First-principles data

| crystal | space group | system | method | remark | ΔE<sub>sub</sub> [eV] |
|---|---|---|---|---|---|
| mullite-type Bi<sub>2</sub>Al<sub>4</sub>O<sub>9</sub> | - | arsenic substituting for oxygen (site 3 of 4), 1 out of 18 | r²SCAN | - | 8.0 |
| RuAl<sub>6</sub> | Cmcm | germanium substituting for ruthenium, 1 out of 4 | r2SCAN+rVV10 | - | 4.4 |
| Hf<sub>3</sub>Ta<sub>2</sub>Ga<sub>3</sub> | P6<sub>3</sub>/mcm | silicon substituting for gallium, 1 out of 12 | PBEsol | - | -1.0 |
| Hf<sub>3</sub>TiTe<sub>8</sub> | - | bismuth substituting for tellurium (next to 3 Hf) in a sheet, 1 out of 24 | LDA | doubtful: it includes the strain energy of another functional's geometry | 1.7 |
| Ca<sub>4</sub>Rh<sub>3</sub>H<sub>12</sub> | Im-3m | oxygen substituting for hydrogen (1-fold site), 1 out of 24 | SevenNet-0 (machine-learned potential) | - | -2.1 |
| β-B<sub>3</sub>Si | - | bismuth substituting for silicon (site 1 of 2), 1 out of 16 | HSE06 | - | 2.9 |
| UPTe | I4/mmm | arsenic substituting for phosphorus, 1 out of 10 | LDA | doubtful: it includes the strain energy of another functional's geometry | 0.4 |
| CuAl2-type Ta<sub>2</sub>Ni | I4/mcm | bismuth substituting for tantalum, 1 out of 16 | optB88-vdW | doubtful: it includes the strain energy of another functional's geometry | 1.6 |
| Ba<sub>2</sub>Ag<sub>4</sub>InSn<sub>3</sub> | C222 | cadmium substituting for tin (5-fold site), 1 out of 9 | LDA | doubtful: it includes the strain energy of another functional's geometry | 0.8 |
| stannite Cu<sub>2</sub>ZnGeTe<sub>4</sub> | - | magnesium substituting for copper, 1 out of 8 | PET-MAD-S 1.6 (machine-learned potential) | - | -1.3 |
| tungsten | Im-3m | substitutional aluminum atom, 1 out of 32 | r2SCAN+SOC | - | 0.0 |
| β-zirconium monosilicide | Cmcm | manganese substituting for silicon, 1 out of 12 | r²SCAN | - | 1.8 |